Calculated properties

Q: What does HISS + transition-state theory with r2SCAN prefactors give for interstitial hydrogen in low-density amorphous InGaZnO₄ (5.24 g/cm³) (number of atoms: 168, sample index: 5) (remark: a learned potential made the glass; the activation energy is too high, to judge by measurements)?
A: The log10 of the defect diffusion coefficient in cm²/s at 100 °C, with the Fermi level at the CBM and trapping at charge -1 is -19.0, the log10 of the defect diffusion coefficient in cm²/s at 200 °C, with the Fermi level at the CBM and trapping at charge -1 is -15.1, the log10 of the defect diffusion coefficient in cm²/s at 300 °C, with the Fermi level at the CBM and trapping at charge -1 is -12.6 and the log10 of the defect diffusion coefficient in cm²/s at 400 °C, with the Fermi level at the CBM and trapping at charge -1 is -10.9.